Computed values

Calculations on the gas-phase reaction SbH2Me → SbH + CH4 with transition-state theory on ωB97M(2)//PBE0-D3(BJ) (remark: not checked against measurements; the products need a change of spin) yield a log10 k_uni (s⁻¹) in the high-pressure limit at 200 °C of -7.4, a log10 k_uni (s⁻¹) in the high-pressure limit at 300 °C of -3.7 and a log10 k_uni (s⁻¹) in the high-pressure limit at 400 °C of -1.1.
With transition-state theory on CCSD(T)//ωB97M-V, we obtain for the gas-phase reaction CoHI → Co + HI (remark: not checked against measurements; spin-orbit coupling is treated only roughly; a large T1 diagnostic) a log10 k_uni (s⁻¹) in the high-pressure limit at 200 °C of -10.9, a log10 k_uni (s⁻¹) in the high-pressure limit at 300 °C of -6.7 and a log10 k_uni (s⁻¹) in the high-pressure limit at 400 °C of -3.7.
Calculations on the gas-phase reaction GeH3(SiH3) → GeH2 + SiH4 with transition-state theory on CCSD(T)//PBE0-D3(BJ) (remark: not checked against measurements; the saddle lies below the separated products) yield a log10 k_uni (s⁻¹) in the high-pressure limit at 200 °C of -3.4, a log10 k_uni (s⁻¹) in the high-pressure limit at 300 °C of -0.4 and a log10 k_uni (s⁻¹) in the high-pressure limit at 400 °C of 1.7.
With transition-state theory on PBE0-D3(BJ), we obtain for the gas-phase reaction Se(iBu)2 → SeH(iBu) + Me2C=CH2 (remark: not checked against measurements) a log10 k_uni (s⁻¹) in the high-pressure limit at 200 °C of -15.5, a log10 k_uni (s⁻¹) in the high-pressure limit at 300 °C of -10.3 and a log10 k_uni (s⁻¹) in the high-pressure limit at 400 °C of -6.6.
With transition-state theory on ωB97M-V//PBE0-D3(BJ), we obtain for the gas-phase reaction HfCl3(OMe) → HfHCl3 + HCHO (remark: not checked against measurements; the saddle lies below the separated products) a log10 k_uni (s⁻¹) in the high-pressure limit at 200 °C of -14.0, a log10 k_uni (s⁻¹) in the high-pressure limit at 300 °C of -9.1 and a log10 k_uni (s⁻¹) in the high-pressure limit at 400 °C of -5.7.
Calculations on the gas-phase reaction AsH2Et → AsH + C2H6 with transition-state theory on r²SCAN-D4//PBE0-D3(BJ) (remark: not checked against measurements; the products need a change of spin) yield a log10 k_uni (s⁻¹) in the high-pressure limit at 200 °C of -8.6, a log10 k_uni (s⁻¹) in the high-pressure limit at 300 °C of -4.7 and a log10 k_uni (s⁻¹) in the high-pressure limit at 400 °C of -2.0.
With transition-state theory on CCSD(T)//PBE0-D3(BJ), we obtain for the gas-phase reaction TaCl4(NHiPr) → TaHCl4 + HN=CMe2 (remark: not checked against measurements; the saddle lies below the separated products) a log10 k_uni (s⁻¹) in the high-pressure limit at 200 °C of -4.9, a log10 k_uni (s⁻¹) in the high-pressure limit at 300 °C of -1.8 and a log10 k_uni (s⁻¹) in the high-pressure limit at 400 °C of 0.4.
With transition-state theory on CCSD(T)//PBE0-D3(BJ), we obtain for the gas-phase reaction SEt2 → SHEt + C2H4 (remark: not checked against measurements) a log10 k_uni (s⁻¹) in the high-pressure limit at 200 °C of -16.6, a log10 k_uni (s⁻¹) in the high-pressure limit at 300 °C of -11.3 and a log10 k_uni (s⁻¹) in the high-pressure limit at 400 °C of -7.5.